According to HSE06@PBE, the (010) surface of SnGe2Te3 (Cm) (6.4 Å film) has an E_vac − E_CBM of 3.92 eV.